With r²SCAN+U, we obtain for MnCrO2(OH)2 in Fdd2 a calculated density of 4.44 g cm⁻³.
Calculations on Li4Eu2InSb in R-3m with r²SCAN yield a calculated density of 5.38 g cm⁻³, an energy relative to competing phases of 49 meV/atom, a cohesive energy per atom of 2.49 eV/atom and a density of states at the Fermi energy of 0.25 per eV per atom.
Calculations on Ba2Cu2Te2Se in R-3m with PBE yield a calculated density of 5.78 g cm⁻³, an energy relative to competing phases of 69 meV/atom and a cohesive energy per atom of 3.67 eV/atom.
With r²SCAN, we obtain for CaY2HfO6 in R3 a calculated density of 5.90 g cm⁻³, an energy relative to competing phases of 52 meV/atom and a cohesive energy per atom of 7.08 eV/atom.
With PBE, we obtain for Ni3Ru2Os2O12 in C2/m a calculated density of 7.94 g cm⁻³, an energy relative to competing phases of 44 meV/atom, a cohesive energy per atom of 5.22 eV/atom and a density of states at the Fermi energy of 0.85 per eV per atom.
With r²SCAN+U, we obtain for Cs2MgVCl6 in P-3m1 a calculated density of 3.23 g cm⁻³ and an energy relative to competing phases of 5 meV/atom.
With r²SCAN, we obtain for SiC in Pbam a calculated density of 3.16 g cm⁻³, an energy relative to competing phases of 57 meV/atom and a cohesive energy per atom of 6.38 eV/atom. In the lab, SiC (phase not stated) shows a cohesive energy of 6.15 eV per atom. In the lab, SiC (α (6H), P63mc) shows a density of 3.2 g/cm³.
With r²SCAN+U, we obtain for Fe8Ge3O16 in Cm a calculated density of 5.12 g cm⁻³ and an energy relative to competing phases of 50 meV/atom.